1. wurtzite GaN with 33.3% Y on the cation sublattice, (0001) film at +1% biaxial strain, one quasi-random Ga32Y16N48 cell, single domain: GGA-PBEsol (remark: the same calculation in r2SCAN+rVV10 missed its lab check) effective d33 of a film clamped by its substrate, along the film normal 10.90 pm/V
2. the gas-phase silylation TaF5 + Si2Cl6 → Ta(SiCl3)F4 + SiCl3F: PW6B95-D3(BJ)//ωB97X-D3(BJ) (remark: not checked against measurements) enthalpy of activation at 298 K (singlet pathway, from separated reactants) 106.8 kJ/mol
3. bare TiN(100) versus amorphous SiO2 with 4.1 OH per nm², initial uptake of MoO2Br2 after the inhibitor aniline (100 Pa; a full layer wherever it stays), precursor at 10 Pa: transition-state theory on r2SCAN+rVV10 (no better than guessing on published processes) (remark: this method missed its lab check on sticking probabilities; first steps on ideal surfaces, not a film's selectivity; one patch of a glass that a learned potential made; the limits are for a further step that takes 1 s or no time; the slab has a lower form; this approach missed its lab check on selectivity; uptake on TiN(100) is rough) lower limit of the base-10 logarithm of the rate of uptake on TiN(100) relative to that on SiO2 at 250 °C -8.5, lower limit of the base-10 logarithm of the rate of uptake on TiN(100) relative to that on SiO2 at 400 °C -6.6, lower limit of the base-10 logarithm of the rate of uptake on TiN(100) relative to that on SiO2 at 550 °C -5.3, upper end of the estimated range of log10 of the TiN(100)-to-SiO2 uptake rate ratio at 250 °C -6.0, upper end of the estimated range of log10 of the TiN(100)-to-SiO2 uptake rate ratio at 400 °C -4.6, upper end of the estimated range of log10 of the TiN(100)-to-SiO2 uptake rate ratio at 550 °C -3.8
4. amorphous phase of In-Ga-Zn-O with 2:1:2 cation stoichiometry, Zn atom (bonded to 4 O at 1.90 to 2.23 Å), defect-free, quenched sample 1: HSE06 on r2SCAN geometries (remark: such values missed their lab check; a learned potential made the glass) C_Q(⁶⁷Zn) 35.3 MHz
5. gaseous ReO2, name: rhenium dioxide: r2SCAN-D4//ωB97X-D3(BJ) (remark: not checked against measurements; a ground state's spin is unsure) adiabatic ionization energy 9.18 eV
6. amorphous InGaZnO4 with a low mass density of 5.24 g cm⁻³, O atom (bonded to 2 In and 2 Zn; 3.76 Å from the defect) at an O vacancy (charge +2; the missing O was bonded to 2 In and 1 Zn; nearest metals In at 2.0 Å, In at 2.1 Å, Zn at 2.3 Å, Ga at 3.1 Å and Zn at 3.2 Å): r²SCAN (remark: such values missed their lab check; a learned potential made the glass; includes a lasting rearrangement of the glass) ¹⁷O quadrupole coupling C_Q (eQV_zz/h) -2.29 MHz, η (EFG) 0.18
7. NH adsorbate on a bare germanium (100) substrate, p(2×2) buckled-dimer surface, coverage 0.78 per nm², intact: r2SCAN+rVV10 (remark: at best metastable, as a reacted form is lower in r2SCAN+rVV10) length of the shortest adsorbate-to-surface N-Ge bond 1.82 angstrom, largest change in d(N–H) from the free to the adsorbed molecule -0.020 angstrom
8. near-interface dangling-bond defect on a Si atom bonded to three O atoms, in SiO2 on the polar (0001)/(000-1) surfaces of 4H-SiC, 4.6 Å into the amorphous SiO2 from interface 1, the Si face, (0001), of 4H-SiC against SiO2, total charge 0, reaction: Si-F + H2O → Si-OH + HF: RPBE (remark: one path at one site in one model; a higher saddle may be missing; not checked against measurements) energy of the activated complex (ref. charge-neutral passivated site alone and free H2O) 1.82 eV
9. wurtzite GaN alloyed with Mg and Ti at 8.33% and 8.33% of the cation sites, respectively, stress-free, one quasi-random Ga40Mg4Ti4N48 cell, single domain: GGA-PBEsol (remark: not checked against measurements) stiffness coefficient C11 313 GPa, stiffness coefficient C12 129 GPa, stiffness coefficient C13 100 GPa, stiffness coefficient C33 321 GPa, stiffness coefficient C44 82 GPa
10. gaseous InS, name: indium monosulfide: binary-encounter-Bethe (BEB) theory on Hartree-Fock orbitals with an ωB97M-V threshold (remark: not checked against measurements) σ_max (total electron-impact ionization) 8.79 Å², electron ionization (EI) cross-section peak energy 58 eV
11. Co(0001) with adsorbed CH3N(C)CH2: rev-vdW-DF2 d(C_ads–Co_surf), shortest 1.84 angstrom, d(N_ads–Co_surf), shortest 2.11 angstrom, length of the longest C-N bond within the adsorbed species 1.48 angstrom, carbon–hydrogen bond length in the adsorbate 1.10 angstrom
12. low quartz (silicon dioxide), Ga_Si-C_Si associate, charge 0, C1 symmetry: HSE06 at r2SCAN's lattice defect bond length d_C-O (shortest) 1.230 angstrom
13. the first transition state in the aqueous cleavage of the Al-O bond of AlF2(H2O)-OAl(OH)2(H2O) (a cluster model of Al2O3) by HCl, 3 further explicit waters, etchant at 1 mol/L, its parts already together, a path on which the metal first binds the new group; at this point: Al-Cl forms: ωB97M-V/SMD//B3LYP-D4 Wiberg bond index of the Al–O bond to the leaving group 0.38, IAO charge on the central Al atom 1.52 e, IAO partial charge of the leaving oxygen atom -0.91 e, Wiberg bond index of the forming Al–Cl bond 0.21
14. an N vacancy in a stack of amorphous Al2O3 between TaN(001) electrodes, in the electrode's outer plane at interface 1, at a site bonded to 1 Al + 5 Ta, 8.0×10¹³ per cm²: LAK (remark: one site in one model; includes a wider rearrangement of the stack; not checked against measurements) formation energy with the electron reservoir at the electrode Fermi level and N2 molecules as the atomic reservoir 2.42 eV
15. β-Si3N4(0001) with 6.0 NH2 and 6.0 NH per nm², reaction N-AlMe2* + NH3 + NH3 → N-AlMe(NH2)* + CH4 + NH3 (co-reactant's ligand exchange; following N-H* + AlMe3 → N-AlMe2* + CH4; the grafted Al is bonded to one N and two NH2 of the surface), 1.50 nm² cell: ωB97M-V//r2SCAN+rVV10 (remark: r2SCAN+rVV10 missed its lab check on barriers) forward reaction barrier from the adsorbed state 1.90 eV, transition-state energy relative to the separated reactants 1.18 eV
16. AlN (wurtzite), Hf content 6.25% of cation sites, compensating cation vacancies 2.08% of cation sites, (0001) film at -3% biaxial strain, one quasi-random Al44Hf3N48 cell: r2SCAN+rVV10 (remark: this method missed its lab check) square of the thickness-mode electromechanical coupling factor k_t 3.4 %